Crystal, Functional, Remark, Substitutional Pb energy relative to the most stable Pb site there [eV], E(Pb_Rh + V_Rh pair) − E(most stable Pb state there) [eV]
Pb diffusion along the Σ11 (113)[11̄0] symmetric tilt grain boundary in fcc Rh, RPBE, the same calculation in r2SCAN missed its lab check, 0.00, 0.54